Formula; System; Theory; Remark; Result
α-cristobalite SiO2(101) with 4.9 single silanols per nm²; "band of the bend of OH bonded to Si (mixed with the Si-O stretch of OH bonded to Si; motion of the slab's own bonds; 2 modes per cell) at the reacting site after the step O-Mo(NMe2)3* → O-MoH(NMe2)2* + MeN=CH2 (earlier: Mo(NMe2)4 binds at O-H and loses NMe2 as HNMe2), 1.6 nm² cell"; PBEsol; "such values missed their lab check in r2SCAN+rVV10; the product may have lower forms"; harmonic wavenumber (intensity-weighted mean) 991 cm-1
Si(100)-(2×1), with one OH and one H on each dimer, and every OH on the same side of the row; "band of the Si-O stretch of OH bonded to Si (mixed with the bend of OH bonded to Si; one mode per cell) at the reacting site after the step O-H* + HfCl4 → O-HfCl3* + HCl, 1.2 nm² cell"; PBEsol; the product may have lower forms; harmonic wavenumber 782 cm-1
hydroxylated α-Al2O3(0001), with 15.3 bridging OH per nm²; "band of the bend of OH bonded to two Al (mixed with the Mo-O stretch of O bonded to Al and Mo; the 2nd highest in wavenumber of 4 such; one mode per cell) at the reacting site after the step O-H* + MoCl5 → O-MoCl4* + HCl, 1.4 nm² cell"; r²SCAN+rVV10; "such values missed their lab check in r2SCAN+rVV10; the product may have lower forms"; harmonic wavenumber 928 cm-1
Ir(111), with a quarter layer of O in fcc hollows (2×2); "band of the C-C stretch of CH bonded to two C and Ru (mixed with the bend of CH bonded to two C and Ru; the higher in wavenumber of 2 such; 4 modes per cell) at the reacting site after the step RuCp2 → C10H9Ru* + H* (RuCp2 dissociates at a C-H bond of a ring), 1.0 nm² cell"; PBEsol; "such values missed their lab check in r2SCAN+rVV10; the product may have lower forms"; harmonic wavenumber (intensity-weighted mean) 1353 cm-1